Calculated properties

* InGaN2 (indium gallium nitride) (#8), sheared by +5.4% between the [100] and [010] axes: GFN1-xTB (tight binding) energy relative to the unstrained structure 4.526 meV/atom, σ_shear 1.800 GPa